MoSi2 (space group I4/mmm), cleavage through a sheet of Pd on Mo sites in the (001) plane, C11b structure, 2.44 Pd per nm² or 1 per 4 primitive cells of the plane, neutral cell, cut between atomic planes 1.33 Å apart, with Si outermost on both sides | r²SCAN+rVV10 on r²SCAN geometries (remark: not checked against measurements) | change in the rigid work of separation per Pd atom (from the pure crystal's): -1.88 eV | peak traction (in rigid separation, estimated at r2SCAN's peak opening): 32.7 GPa | relative change in the peak traction (from the pure crystal's, estimated at r2SCAN's peak opening): -10.1 %